Task: estimate the r2SCAN+rVV10 result for a thallium-on-tin substitution (3-fold site) in Sn3O4 (P21/c) (1 in 12).
Answer: energy of substitution 1.97 eV

Task: estimate the r²SCAN result for S substituting for O in Sr2CuO2Cl (R-3m) (1 in 8).
Answer: energy of substitution 2.30 eV

Q: What does r²SCAN give for a lead-on-indium substitution in SrPtIn (P31m) (1 in 9)?
A: The energy of substitution is 0.23 eV.

Task: estimate the HSE result for Cd substituting for Sc in Sc2In2GaN5 (Immm) (1 in 6) (remark: doubtful: it includes the strain energy of another functional's geometry).
Answer: energy of substitution 6.96 eV

Q: What does MACE-MPA-0 (machine-learned potential) give for an arsenic-on-tellurium substitution (site 1 of 3) in Ba2AlTe4 (P21/m) (1 in 16)?
A: The energy of substitution is 1.48 eV.

Q: What does MACE-MPA-0 (machine-learned potential) give for a vanadium-on-chromium substitution in Y2CrMoCSi2 (Cm) (1 in 4)?
A: The energy of substitution is -0.13 eV.

Q: What does r2SCAN+rVV10 give for a silicon-on-tellurium substitution (3-fold site) in beta-As2Te3 (R-3m) (1 in 21)?
A: The energy of substitution is 1.19 eV.

Task: estimate the GGA-PBEsol result for a gold-on-nickel substitution in CuAl2-type Ta2Ni (1 in 8).
Answer: energy of substitution 0.96 eV

Task: estimate the SOGGA result for a tungsten-on-niobium substitution (site 2 of 2) in triclinic NbS3 (1 in 8) (remark: doubtful: it includes the strain energy of another functional's geometry).
Answer: energy of substitution 2.03 eV

Task: estimate the optB88-vdW result for a selenium-on-iodine substitution in Na2TcI6 (R-3) (1 in 24) (remark: doubtful: it includes the strain energy of another functional's geometry).
Answer: energy of substitution 0.83 eV

Q: What does r2SCAN+SOC give for a rubidium-on-barium substitution in Ba2HfTaO6 (Fm-3m) (1 in 8)?
A: The energy of substitution is 0.80 eV.

Q: What does MACE-MPA-0 (machine-learned potential) give for a palladium-on-platinum substitution in Ca2Pt3Sn (R-3m) (1 in 12)?
A: The energy of substitution is 0.19 eV.

Q: What does r²SCAN give for a gallium-on-zinc substitution in Ba2Zn2AsSbF2 (P4mm) (1 in 8) (remark: doubtful)?
A: The energy of substitution is 0.37 eV.

Task: estimate the PET-MAD-S 1.6 (machine-learned potential) result for a silver-on-palladium substitution (next to 8 Pd and 4 Ta) in TaPd7 (C2/m) (1 in 28).
Answer: energy of substitution 1.05 eV

Task: estimate the HSE result for Hf substituting for Ta (site 3 of 3) in Ta3TiVC5 (R3m) (1 in 12) (remark: doubtful: the cells may differ in a second way, such as a distortion that only some of them made, so their differences needn't come from the stated change).
Answer: energy of substitution -0.68 eV

Q: What does PET-OMAD-S (machine-learned potential) give for Pb substituting for Ta in Ta2Sn (I4/mmm) (1 in 18)?
A: The energy of substitution is 1.98 eV.

Task: estimate the LDA result for Bi substituting for Sb in Ba2SrSb2 (P-3m1) (1 in 12) (remark: doubtful: it includes the strain energy of another functional's geometry).
Answer: energy of substitution 0.28 eV

Task: estimate the r²SCAN result for a zinc-on-gold substitution in Cs5AuAs2 (R-3m) (1 in 4) (remark: doubtful).
Answer: energy of substitution 1.13 eV

Task: estimate the r²SCAN result for a vanadium-on-niobium substitution in NbRhCu4 (F-43m) (1 in 4).
Answer: energy of substitution 1.03 eV

Task: estimate the r2SCAN+D3(BJ) result for a silver-on-copper substitution in stannite-type Cu2CdSnTe4 (1 in 8) (remark: doubtful: it includes the strain energy of another functional's geometry).
Answer: energy of substitution 0.09 eV

Q: What does GGA-PBEsol give for a gallium-on-silicon substitution in Zr2TaSiC4 (P3m1) (1 in 4)?
A: The energy of substitution is 0.32 eV.

Q: What does GGA-PBEsol give for a bromine-on-iodine substitution (site 1 of 3) in CsBe2I5 (C2) (1 in 20)?
A: The energy of substitution is -0.54 eV.

Q: What does HSE give for an arsenic-on-tin substitution in Cu2Sn (P4/nmm) (1 in 8) (remark: doubtful: it includes the strain energy of another functional's geometry)?
A: The energy of substitution is 0.11 eV.

Task: estimate the SevenNet-l3i5 (machine-learned potential) result for a selenium-on-oxygen substitution (6-fold site) in Cs2CaCd2O4 (C2/m) (1 in 12).
Answer: energy of substitution 1.26 eV